First-principles data

Within r2SCAN, SrB2O4 [C2/c] is found to have a magnetic moment of 0.00 μ_B/atom.
Ti2B2C [R-3m] was studied in PBE, where its magnetic moment equals 0.00 μ_B/atom.
AgSr2Sb [Fm-3m] was studied in r2SCAN+rVV10, where its magnetic moment equals 0.00 μ_B/atom.
SnBa2 [P6_3/mmc] was studied in r2SCAN, where its magnetic moment equals 0.00 μ_B/atom.
Within r2SCAN+rVV10, CePbBr6 [P-31c] is found to have a magnetic moment of 0.00 μ_B/atom.
VMgO4H2 [P2/c] was studied in r2SCAN+D3, where its magnetic moment equals 0.12 μ_B/atom.
Cu2Ni6Co9Y2 [C2/m] was studied in r2SCAN, where its magnetic moment equals 0.94 μ_B/atom.
Within r2SCAN, SnLuNa [Pnma] is found to have a magnetic moment of 0.00 μ_B/atom.
Within r2SCAN, Be2CaAsP [P3m1] is found to have a magnetic moment of 0.00 μ_B/atom.
Pb2Zr5YSe [Amm2] was studied in r2SCAN, where its magnetic moment equals 0.00 μ_B/atom.
Within r2SCAN, Ti3Na2Cl8 [R3m] is found to have a magnetic moment of 0.00 μ_B/atom.
Within r2SCAN, Al13Th7 [P-6] is found to have a magnetic moment of 0.00 μ_B/atom.
MnTiAs [Pnma] was studied in r2SCAN, where its magnetic moment equals 0.69 μ_B/atom.
Within r2SCAN, Ba7In2Se6F8 [C2/m] is found to have a magnetic moment of 0.00 μ_B/atom.
Within r2SCAN, Os5NiNb2 [Pmmn] is found to have a magnetic moment of 0.00 μ_B/atom.
Within r2SCAN+U, double perovskite WNiCa2O6 is found to have a magnetic moment of 0.00 μ_B/atom.
Within r2SCAN, V3W2Os3 [Pmm2] is found to have a magnetic moment of 0.00 μ_B/atom.
Within r2SCAN+rVV10, PdKTe [Pmma] is found to have a magnetic moment of 0.00 μ_B/atom.
BOI [P6_3/m] was studied in PBE, where its magnetic moment equals 0.00 μ_B/atom.
ordered LuOI0.5Br0.5 [P4mm] was studied in HSEsol, where its magnetic moment equals 0.00 μ_B/atom.
Mg17Li12 [I-43m] was studied in r2SCAN, where its magnetic moment equals 0.00 μ_B/atom.
Within r2SCAN, Ruddlesden-Popper RuBa2O4 (remark: the magnetic order is undecided) is found to have a magnetic moment of 0.29 μ_B/atom.
Within r2SCAN, BiOF [Pbcm] is found to have a magnetic moment of 0.00 μ_B/atom.
Within r2SCAN+rVV10, layered lithium chromium oxide [R-3m] is found to have a magnetic moment of 0.00 μ_B/atom.